DFT results

* TaCo4Cu in F-43m, neutral Co vacancy, 24-atom cell, μi = μi(pure element): DFT (r2SCAN) defect formation energy 1.07 eV
* WAl5 in C2/c, substitutional Hf on the W site, 1 out of 6: SG4 mean density of states in a window of roughly ±0.4 eV centred on EF 0.241 states/eV per atom